Calculated properties

| compound | space group | case | theory | remark | result |
|---|---|---|---|---|---|
| MgZn₂Se₃ | P31m | - | r²SCAN | - | volume 24 Å³ per atom |
| Ga₂AlN₃ | I-4m2 | P = 7.5 GPa | r²SCAN | - | change in volume -3.395 % |
| NaRhSe₂ | R-3m | - | HISS | - | computed band gap 2.0 eV |
| Mg4CdTe5 | R3m | - | LDA | - | energy of formation -0.7 eV per atom |
| GaAl₂PAs₂ | I-4m2 | -1% uniaxial strain parallel to [001] | r²SCAN | - | lowest optical phonon at the zone centre (negative if imaginary) 95.63 cm⁻¹; mean lattice thermal conductivity at 300 K 36.56 W/(m K); lattice thermal conductivity across the c axis at 300 K 40.96 W/(m K); mean lattice thermal conductivity at 300 K with a single isotope of each element 37.15 W/(m K) |
| zincblende magnesium selenide | F-43m | +1.2% shear deformation between [001] and [110] | r²SCAN | - | mean distance to the nearest neighbour 2.568 Å; shortest distance from Se to its first shell of neighbours 2.568 Å; longest distance from Se to its first shell of neighbours 2.575 Å |
| RbCdTlCl6 | P312 | on the lattice of CsCdTlCl6 | r²SCAN | - | computed smallest direct gap 2.836 eV |
| CsPbTlCl₆ | P312 | (11-20) in-plane biaxial strain of +1% | r²SCAN | - | strain normal to the (11-20) plane -1.292 % |
| CrRh5 | Cmmm | - | PET-OMat-S (machine-learned potential) | - | shear modulus (Hill average) 139.9 GPa; Young's modulus (Hill average) 345.0 GPa; Poisson's ratio (Hill average) 0.233; longitudinal speed of sound in a polycrystal 5.924 km/s; transverse speed of sound in a polycrystal 3.496 km/s; elastic Debye temperature 482.0 K |
| ZrTi3N2S2 | P3m1 | - | PBEsol | without LO-TO splitting | top optical phonon 578 cm⁻¹ |
| V₃CN₂ | Amm2 | at the lattice parameters of Ta₃CN₂ | HSE06 | - | computed band gap 0.0 eV |
| Mg₂Zn₅STe₆ | R3m | - | HLE16 | - | computed band gap 1.6 eV |
| AgInS₂ (silver indium sulfide) | R3m | - | PET-OMat-S (machine-learned potential) | - | energy of formation -0.4 eV per atom |
| Na₂MgCl₄ | Cmmm | - | PBEsol+D3(BJ) | doubtful: it includes the strain energy of another functional's geometry | energy of formation -2.0 eV per atom |
| Ba₄Li₃AgAs₄ | Imm2 | - | PET-MAD-S 1.6 (machine-learned potential) | - | volume 27 Å³ per atom |
| KNaAg₂C₄N₄ | P2/m | P = 8 GPa | mTASK | - | computed smallest direct gap 3.029 eV |
| CdHg₃Sb₄As₄ | R3m | - | HSE06 | doubtful: it includes the strain energy of another functional's geometry | energy of mixing from HgSbAs and CdSbAs in the R3m structure 14.27 meV/atom |
| stannite Cu₂HgGeTe₄ | - | - | HSE06 | - | computed band gap 0.4 eV |
| TaWS3Te | P3m1 | +2% uniaxial strain along [1-100] | HSE06+D3(BJ) | - | computed band gap 0.0 eV |
| GaCoF6 | R-3 | - | PBEsol | - | energy of formation -2.1 eV per atom |
| CoPdNi₂ | R3m | (0001) in-plane biaxial strain of +2.4% | HSE06 | - | density of states within about 0.2 eV of the Fermi level 0.354 states/eV per atom; spin polarisation near the Fermi level -29.43 %; largest spin moment on one atom 2.282 μB; energy relative to the unstrained cell -54.41 meV/atom; mean in-plane stress, positive in tension 4.332 GPa |
| In₄Si₃GeO₁₄ | P1 | - | HSE06 | - | energy of formation -2.2 eV per atom |
| Al₃As₂Sb | P3m1 | (0001) in-plane biaxial strain of -1% | PBEsol+D3 | - | volume 25 Å³ per atom |
| Pt₂Si (diplatinum silicide) | Immm | - | rVV10 | - | density of states within about 0.2 eV of the Fermi level 0.412 states/eV per atom; mean Fermi velocity 6.956 10⁵ m/s |
| Pb₂Sn₂SeSTe₂ | P2/m | - | HSE06 | doubtful: it includes the strain energy of another functional's geometry | energy of mixing from PbSnSeTe and PbSnSTe in the P2/m structure 5.716 meV/atom |
| CaRhO₆I | P312 | - | mTASK | doubtful | mean electron mass 2.33 electron masses |
| ZrGaIn₂ | I4/mmm | - | PET-OMAD-S (machine-learned potential) | - | shear modulus (Hill average) 58.61 GPa; Young's modulus (Hill average) 144.5 GPa; elastic constant C11 159.4 GPa; elastic constant C12 84.94 GPa; elastic constant C13 39.21 GPa; elastic constant C33 168.8 GPa |
| Ca₂PdCu | Fm-3m | - | r²SCAN | - | energy of formation -0.3 eV per atom |
| TaZrC | P31m | - | HSE06 | - | computed band gap 0.0 eV |
| CaMg6Sc | P-6m2 | - | PET-OMat-S (machine-learned potential) | - | shear modulus (Hill average) 17.64 GPa; Young's modulus (Hill average) 45.18 GPa; elastic constant C11 56.19 GPa; elastic constant C12 29.91 GPa; elastic constant C13 15.63 GPa; elastic constant C33 73.96 GPa |
| CsRbN₃I | P42₁2 | - | r²SCAN+D3(BJ) | - | highest zone-centre vibration of the computed cell 2118 cm⁻¹; energy of mixing from Rb2N3I and Cs2N3I in the P4/mbm structure 7.355 meV/atom |
| Ga₃AlNAs₃ | P3m1 | - | optB88-vdW | - | volume 21 Å³ per atom |